Calculated properties

## Mg5 O6 Zn1 (space group P31m), (10-10) plane strained biaxially by +1%
GGA-PBEsol results
mean electron mass: 0.32 m_e

## Se1 Sn1 Te1, 2D slab
GGA-PBE results
mean distance to the nearest neighbour: 2.891 Å
height between the outermost atoms: 4.031 Å
lattice constant a: 3.749 Å
mean distance from the Sn site to its 6 nearest neighbours: 2.968 Å

## Ag1 Cl6 Ga1 K2 (space group Fm-3m), -1.5% (111) biaxial strain, out-of-plane dimension fixed
LDA results
theoretical smallest direct gap: 0.352 eV

## N8 Si3 Zr3 (space group R3)
GGA-PBEsol results
remark: doubtful: it includes the strain energy of another functional's geometry
energy of formation: -1.42 eV/atom

## Ge1 S5 Se5 Sn4 (space group P3m1)
PBE+D3(BJ) results
volume: 23.3 Å³/atom

## Mg3Zn4O7 (space group R3m), R3m order with 14% unlike pairs
LAK results
theoretical band gap: 1.85 eV

## Ga3 In2 Sb5 (space group R3m), (0001) plane strained biaxially by -1%
GGA-PBE results
lattice constant a: 4.472 Å
lattice constant c: 55.66 Å
density: 5.413 g/cm³
mean distance to the nearest neighbour: 2.719 Å
shortest distance from Ga to its first shell of neighbours: 2.687 Å
longest distance from Ga to its first shell of neighbours: 2.723 Å

## Ag6 Sn1 Zn1 (space group Pmm2), (100) plane strained biaxially by +1.2%
AM05 results
theoretical band gap: 0.00 eV

## aluminium tantalate (space group P-4m2)
GGA-PBE results
remark: doubtful
mean electron mass: 0.83 m_e

## Sr3MgPtO6 (space group R-3c)
GGA-PBE results
energy of formation: -2.27 eV/atom

## Na2Te3 (space group Cmce)
GGA-PBEsol results
mean electron mass: 0.18 m_e

## cubic cesium lead trifluoride, (001) plane strained biaxially by -0.75%
PET-OMAD-S (machine-learned potential) results
energy relative to the unstrained cell: 0.820 meV/atom
mean in-plane stress, positive in tension: -0.797 GPa